Q: What does TASK give for SrZn₂O₃ (strontium zinc oxide) (Immm)?
A: The mh* (harmonic average over directions) is 1.085 m₀.

Task: estimate the PET-OMat-S (machine-learned potential) result for ordered Mg₀.₇₅Hg₀.₂₅Te (P4̄3m) (remark: without LO-TO splitting).
Answer: highest Γ-point phonon frequency 254 cm-1